Computed values

[r2SCAN+rVV10] Zn4MnTe5 (space group Cm): separation of the two highest valence bands in the VBM spin channel = 0.01 eV
[r2SCAN+rVV10] Cs3Ce2PuSe6 (space group C2/m): separation of the two highest valence bands in the VBM spin channel = 0.00 eV, absolute energy difference between the majority- and minority-spin VBMs = 1.60 eV
[r2SCAN+rVV10] C₁₂H₁₀CuN₆S₂ (space group No. 15): separation of the two highest valence bands in the VBM spin channel = 0.14 eV
[r2SCAN+U] Li5V(PO4)2F2 (space group P21/c): separation of the two highest valence bands in the VBM spin channel = 0.00 eV, absolute energy difference between the majority- and minority-spin VBMs = 0.13 eV
[r2SCAN meta-GGA] Pu₂CaB₁₀O₁₉ (space group No. 5): separation of the two highest valence bands in the VBM spin channel = 0.01 eV, absolute energy difference between the majority- and minority-spin VBMs = 2.76 eV
[r2SCAN+U] NiRa₂F₆ (space group No. 139): separation of the two highest valence bands in the VBM spin channel = 0.00 eV